Simulation summary

Zr replacing Hf in baddeleyite-type hafnium(IV) oxide (charge -1, spin 1/2, about C1 symmetry, nucleus: Hf with 7 O at 2.03 to 2.24 Å, 3.34 Å from the atom with the most spin) was studied in DD-PBE0 on HSE06 geometries (remark: hardly checked against measurements for such a metal; the orbital term is left out, and may be large; the isotropic part lacks core polarization), where its isotropic ¹⁷⁷Hf hyperfine coupling a equals -7.82 MHz and its axial ¹⁷⁷Hf hyperfine coupling b (A∥ = a + 2b) equals 1.39 MHz.